Simulation summary

SrY2Ni4Ga2 (space group C2/m), (010) surface, 4.1 Å film by HSE06 (remark: doubtful: it includes the strain energy of another functional's geometry) → E_surf 1.26 J m⁻²